compound & case & functional & remark & initial-state Zn 1s binding-energy shift (relative to its element's mean in the defect-free film) [eV] & initial-state Zn 1s binding-energy shift (relative to the same atom without the defect) [eV] \\
\hline
amorphous InGaZnO4 & Zn atom (bonded to 4 O; 3.38 Å from the defect) at interstitial H (charge -1; as a hydroxyl; nearest metals In at 2.5 Å, In at 2.5 Å, In at 2.6 Å, Zn at 2.9 Å and Ga at 3.1 Å) & r2SCAN meta-GGA & not checked against measurements; a learned potential made the glass; metals trap two of the electrons, and in HSE06 such forms are almost never as stable as charge +1; includes a lasting rearrangement of the glass; without the cell's charged background, about 0.2 eV higher per unit of positive charge; with the core hole its sign may differ & 0.03 & 0.13 \\